Computed values

Within HSE, an O dangling bond (backed by one Si) with added CH3 near the interface of SiO2 on the polar faces of 4H-SiC (d = 3.3 Å into a-SiO2 from interface 1, 4H-SiC(0001) Si face / a-SiO2) (remark: one site in one model) is found to have an integrated spin density in charge state +1 of 1 Bohr magnetons and a highest Hirshfeld atomic spin density, on C, q = +1 of 0.63 Bohr magnetons.